First-principles data

## alpha-Al2O3 in R-3c, defect pair of substitutional Ga on the Al site and substitutional Ga on the Al site (GaAl–GaAl), charge -1, spin 1/2, about C1 symmetry, nucleus: O with 2 Al at 1.80 to 1.89 Å and 1 Ga at 1.86 Å, 2.29 Å from the atom with the most spin
r2SCAN on HSE06 geometries results
remark: this charge is never the stable one; in a test radical the isotropic part was over 25% off the all-electron value
¹⁷O isotropic hyperfine coupling constant: -74.2 MHz
electron–nuclear dipolar coupling constant T for ¹⁷O (A∥ = A_iso + 2T): -5.97 MHz

## monoclinic HfO2 in P21/c, Y on Hf's site next to Y on Hf's site, charge -1, spin 1/2, about C1 symmetry, nucleus: O with 1 Hf at 2.09 Å and 2 Y at 2.26 to 2.33 Å, with the most spin
PBEsol on HSE06 geometries results
remark: a lower, rearranged state exists
¹⁷O isotropic hyperfine coupling constant: -18.1 MHz
electron–nuclear dipolar coupling constant T for ¹⁷O (A∥ = A_iso + 2T): -75.3 MHz
¹⁷O C_Q: -8.97 MHz
N↑ − N↓ in the atom's Voronoi cell: 0.520 electrons

## quartz (SiO2) in P3221, defect pair of substitutional F on the O site and substitutional S on the O site (FO–SO), charge 0, spin 1/2, about C1 symmetry, nucleus: O with 2 Si at 1.62 to 1.64 Å, 1.64 Å from the atom with the most spin
DD-PBE0 on HSE06 geometries results
remark: this charge is never the stable one
¹⁷O isotropic hyperfine coupling constant: -36.7 MHz
electron–nuclear dipolar coupling constant T for ¹⁷O (A∥ = A_iso + 2T): -10.6 MHz
¹⁷O C_Q: -4.80 MHz
N↑ − N↓ in the atom's Voronoi cell: 0.062 electrons

## HfZrO4 in Pc, Mg on Hf's site next to Y on Hf's site, polar orthorhombic phase, Hf and Zr in alternate (001) planes, charge 0, spin 1/2, about C1 symmetry, nucleus: O with 2 Hf at 2.09 to 2.13 Å, 1 O at 2.17 Å and 1 Zr at 2.21 Å, 2.17 Å from the atom with the most spin
r2SCAN on HSE06 geometries results
remark: a lower, rearranged state exists; in a test radical the isotropic part was over 25% off the all-electron value
¹⁷O isotropic hyperfine coupling constant: -75.0 MHz
electron–nuclear dipolar coupling constant T for ¹⁷O (A∥ = A_iso + 2T): -59.2 MHz

## monoclinic ZrO2 in P21/c, defect pair of substitutional Si on the Zr site and a native O interstitial (Si_Zr–O_i), charge -1, spin 1/2, about C1 symmetry, nucleus: O with 4 Zr at 2.15 to 2.26 Å and 1 O at 2.37 Å, 3.95 Å from the atom with the most spin
r2SCAN on HSE06 geometries results
remark: this charge is never the stable one; in a test radical the isotropic part was over 25% off the all-electron value
¹⁷O isotropic hyperfine coupling constant: -5.91 MHz
electron–nuclear dipolar coupling constant T for ¹⁷O (A∥ = A_iso + 2T): -3.13 MHz

## rutile GeO2 in P42/mnm, defect pair of substitutional Al on the Ge site and substitutional Si on the Ge site (AlGe–SiGe), charge 0, spin 1/2, about Cs symmetry, nucleus: O with 3 Ge at 1.89 to 1.90 Å, 2.7 Å from the atom with the most spin, mean of 2 alike
PBEsol on HSE06 geometries results
¹⁷O isotropic hyperfine coupling constant: -0.70 MHz
electron–nuclear dipolar coupling constant T for ¹⁷O (A∥ = A_iso + 2T): -4.50 MHz
¹⁷O C_Q: 7.24 MHz
N↑ − N↓ in the atom's Voronoi cell: 0.026 electrons